Calculated properties

* monoclinic HfZrSe2Te2 (space group No. 8): r²SCAN+D3(BJ) (remark: without LO-TO splitting) highest Γ-point phonon frequency 228 cm-1
* orthorhombic Pb2CdS3 (space group No. 71), +4.5% (001) biaxial strain: r2SCAN meta-GGA (remark: without LO-TO splitting) highest Γ-point phonon frequency 227 cm-1